According to MACE-MPA-0 (machine-learned potential), Ga2PAs [Pmc21] (+3.6% uniaxial strain along [010]) has a V/N of 22.7 Å^3/atom.

At the r²SCAN+rVV10 level, Li2MnCoP2 [No. 115] shows a ΔHf of -0.62 eV/atom.